Task: estimate the RPBE//r²SCAN+rVV10 result for the ligand transfer O* + SiF4 → O-SiF3* + F*, which hands F to a top Mg atom (originally bonded to 5 O) on clean MgO(100) surface (A = 1.41 nm² per surface cell) (remark: not checked against measurements; a higher saddle may lie on the way; a lower path may exist; includes a rearrangement of the surface; the saddle covers only a later part of the step; the saddle covers only part of the step; the saddle may be that of another motion).
Answer: reverse barrier -0.05 eV

Task: estimate the r2SCAN result for the Mo_In–H_i center in bixbyite indium sesquioxide in No. 206 (indium site having 6 oxygen neighbours, mean distance 2.19 Å, excess of spin-up over spin-down worth 1 μB at charge +3 and 2 μB at charge +2) (remark: the pair isn't bound at some charges; this method missed its lab check).
Answer: E(2+/3+) - E_VBM 1.38 eV and E_CBM - E(2+/3+) 0.29 eV

Q: What does r2SCAN give for the Cu-Cl pair (Cu on Ru's site and Cl off-centre on a vacant Ru site) in Ru in P63/mmc (96-site supercell, 2.81 Å apart, on lattice sites 2.71 Å apart, sharing 1 host neighbour, Cl beside 3 Ru) (remark: this method missed its lab check on indium's pairs in Cu and Ag; may include binding to the vacancy beside Cl)?
A: The Eb (positive if bound) is 0.331 eV.

Task: estimate the rev-vdW-DF2 result for the band of the Si-O stretch of OH bonded to Hf and Si (one mode per cell) at the reacting site after the step Si-O-H* + HfCl4 → Si-O-HfCl3* + HCl (earlier: SiCl4 binds at O-H and loses Cl as HCl, then H2O replaces the grafted group's Cl with OH, releasing HCl (three times)) on OH-terminated α-cristobalite SiO2(101) with 4.9 single Si-OH groups per nm² (A_cell = 1.6 nm²) (remark: such values missed their lab check in r2SCAN+rVV10; the product may have lower forms).
Answer: harmonic wavenumber 807 1/cm

Task: estimate the PBEsol on HSE06 geometries result for W on Hf's site next to interstitial O in HfZrO4 in Pc (polar orthorhombic phase, Hf and Zr in alternate (001) planes, charge -2, spin 1, about C1 symmetry, nucleus: Hf with 7 O at 2.04 to 2.25 Å, 3.59 Å from the atom with the most spin) (remark: hardly checked against measurements for such a metal; the isotropic part lacks core polarization).
Answer: isotropic hyperfine coupling constant of ¹⁷⁷Hf 7.39 MHz and dipolar ¹⁷⁷Hf hyperfine coupling constant T (A∥ = a_iso + 2T) 0.45 MHz

Q: What does TASK give for O interstitial defect in the vicinity of the orthorhombic Hf0.5Zr0.5O2(100)/a-Al2O3 interface (4.1 Å deep in the amorphous Al2O3 measured from interface #1, number of Al bonds 3 for charge 0 e and 3 for charge -2 e) (remark: one site in one model; the defect moves or rebonds away from this site; the same calculation in HSE06 missed its lab check)?
A: The thermodynamic transition level (0/-2) with respect to the valence band maximum of orthorhombic Hf0.5Zr0.5O2 is 1.47 eV.

Q: What does r²SCAN+rVV10 give for Ti(OiPr)4 adsorbed on fluorinated rutile SnO2(110), with 4.7 terminal F and 4.7 bridging F per nm² (associative (non-dissociative) adsorption at 0.58 nm⁻²) (remark: not checked against measurements; the gap nearly closes, so it's sensitive to the cell and method; depends on the slab's thickness)?
A: The Ead (negative values indicate attraction to the surface) is -1.26 eV.

Q: What does r2SCAN give for the N_O–V_O center in sapphire (aluminium oxide) (charge 0, C1 symmetry, atom: the defect's N, with 4 Al as neighbours)?
A: The on-site force constant along the stiffest axis (all other atoms fixed) is 36.9 eV/Å², the self-force constant along the middle principal axis with the rest of the lattice frozen is 25.9 eV/Å² and the smallest eigenvalue of the on-site force-constant matrix with all other atoms held fixed is 16.2 eV/Å².